Calculated properties

r2SCAN gives Sr2AlSi2 [C2/m, #12] a ρ × λ (worst axis) of 61.3 ×10⁻¹⁶ Ω m².